[DFT-r2SCAN] YCo9Si4 (I4/mcm): E_f = -0.40 eV atom⁻¹
[the study of doping limits (r²SCAN+rVV10, against HSE06's band edges)] Cu2GeSeS2 (Imm2, no. 44): depth of the n-type pinning level below the bottom of the conduction band = -0.10 eV, p-type Fermi level limit above Ev = -0.51 eV, min(n-type doping limit below CBM, p-type doping limit above VBM) = -0.51 eV
[DFT-r2SCAN] Sc2Mg2Ni (I4/mmm, no. 139): bulk modulus B0 = 60 GPa
[r²SCAN+rVV10] Rb2SiAs2 (Ibam, no. 72): atomic volume = 31.7 Å^3/atom
[r²SCAN+rVV10] Ge4(CO3)Cl6·H2O (P2_1/m, no. 11): magnetic moment per atom = 0.00 μB per atom
[r²SCAN+rVV10] Sc2CF2 (P-3m1, no. 164): E_f = -2.73 eV atom⁻¹
[DFT-r2SCAN] Gd3LuTa12O36 (Cm, no. 8) (remark: the magnetic order is undecided): magnetic moment per atom = 0.13 μB per atom
[DFT-HSE06] Sc8RuV7O32 (C2, no. 5): computed band gap = 2.42 eV